Computed values

PBE predicts that ordered Sn0.2Si0.8C (I-4m2) (strained +1.12% in shear between [110] and [001]) has an energy relative to the unstrained cell of 0.858 meV/atom and a shear stress of 2.128 GPa.
RPBE gives cubic Cs3AlF6 (Fm-3m) (+2% uniaxial strain along [111]) an energy relative to the unstrained cell of 0.097 meV/atom and a uniaxial stress, positive in tension of 0.026 GPa.
LDA predicts that ordered Cd0.5Zn0.5O (P-4m2) (-2.4% isotropic strain within the (001) plane) has an energy relative to the unstrained cell of 3.171 meV/atom and a mean in-plane stress, positive in tension of -1.602 GPa.
PET-OMat-S+D3(BJ) (machine-learned potential) predicts that BiTeCl (P63mc) (+1.5% biaxial strain in the (0001) plane) has an energy relative to the unstrained cell of 2.595 meV/atom and a mean in-plane stress, positive in tension of 0.813 GPa.
GFN1-xTB (tight binding) gives Sn2SiGe3 (P3m1) (+1.5% biaxial strain in the (0001) plane, other dimensions held) an energy relative to the unstrained cell of 5.008 meV/atom and a mean in-plane stress, positive in tension of 1.881 GPa.
PBE predicts that ordered In0.5Ga0.5N (P3m1) (+1.5% isotropic strain within the (11-20) plane) has an energy relative to the unstrained cell of 5.134 meV/atom and a mean in-plane stress, positive in tension of 4.024 GPa.
PET-MAD-S 1.6 (machine-learned potential) gives the lead cadmium telluride Pb5CdTe6 (C2/m) (under uniaxial strain of -2% in the [100] direction) an energy relative to the unstrained cell of 1.594 meV/atom and a uniaxial stress, positive in tension of -0.748 GPa.
PET-OMat-S (machine-learned potential) gives Mo3Ru3Co intermetallic (R3m) ((0001) biaxial strain, ε_∥ = +3%, ε_⊥ = 0) an energy relative to the unstrained cell of 42.17 meV/atom and a mean in-plane stress, positive in tension of 14.59 GPa.
vdW-DF-cx predicts that ordered ZnS0.5Se0.5 (Pmn2_1) (+1.6% isotropic strain within the (010) plane) has an energy relative to the unstrained cell of 3.547 meV/atom and a mean in-plane stress, positive in tension of 1.716 GPa.
MACE-MPA-0 (machine-learned potential) predicts that FeAl (Pm-3m) (-2% biaxial strain in the (110) plane) has an energy relative to the unstrained cell of 10.98 meV/atom and a mean in-plane stress, positive in tension of -8.137 GPa.
SevenNet-0+D3(BJ) (machine-learned potential) gives the cadmium manganese telluride CdMnTe2 (R3m) (under uniaxial strain of -0.75% in the [11-20] direction) (remark: not the ground state) an energy relative to the unstrained cell of 0.060 meV/atom and a uniaxial stress, positive in tension of -0.111 GPa.
r2SCAN predicts that the scandium gallium oxide ScGaO3 (P6_3/mmc) (+2.4% isotropic strain within the (11-20) plane) has an energy relative to the unstrained cell of 12.21 meV/atom and a mean in-plane stress, positive in tension of 7.381 GPa.